Computed values

compound; symmetry; theory; result
AmTe; Fm-3m; hybrid DFT (HSE06); computed gap of one spin 2.28 eV
BaLa₂BeO₅; P2₁/c; r²SCAN shifted to the HSE06 gap; "refractive index at 589 nm (along b) 2.04; refractive index at 589 nm (at 14° from c) 2.06; refractive index at 589 nm (at 15° from a) 2.08"
Cs₂CrCl₄; I4/mmm; r²SCAN+U+rVV10; "log moment slope with log volume -0.04; hydrostatic bulk modulus 22.3 GPa"
half-Heusler ZrPdPb; -; r²SCAN shifted to the HSE06 gap with spin–orbit coupling; "direct absorption at 589 nm 45 per μm; efficiency of an ideal solar cell 0.5 μm thick by direct absorption 8.9 %"
CsFe(CO₃)₂; R3̄; r²SCAN+U; formation energy -1.74 eV/atom
PbPu(BO₃)₂; R3̄; hybrid DFT (HSE06); computed band gap 2.60 eV
La₂CuScS₅; Pnma; DFT (r2SCAN); bulk modulus 83 GPa
V6GaSn; Amm2; DFT (r2SCAN); computed band gap 0.00 eV
Ba₃SrCl₈; I4/mmm; r²SCAN+rVV10; "mean Bader charge (Ba) 1.62 e; mean Bader charge (Sr) 1.67 e; mean Bader charge (Cl) -0.82 e"
In₅Cl₉; R3̄c; hybrid DFT (HSE06); computed band gap 3.68 eV
SrAgP; P6₃/mmc; hybrid DFT (HSE06); computed band gap 0.90 eV
NiGaGe; R3̄m; DFT (r2SCAN); bulk modulus 120 GPa
CsCu2Sc3Te6; C2/m; r²SCAN+rVV10; bulk modulus 39 GPa
C4H10CdN6OS2; P2/c; r²SCAN+rVV10; "elastic constant (C11) 30.8 GPa; elastic constant (C12) 11.3 GPa; elastic constant (C13) 22.0 GPa; elastic constant (C22) 17.9 GPa; elastic constant (C23) 9.9 GPa; elastic constant (C33) 41.1 GPa"
LuFeC2; Amm2; DFT (r2SCAN); "colour CIELAB (L*) 70; colour CIELAB (a*) 2; colour CIELAB (b*) 5; colour CIELAB (C*) 5"
K₅VO₄F₂; Amm2; r²SCAN with spin–orbit coupling; "valence spin splitting 0.00 meV; conduction spin splitting 0.00 meV"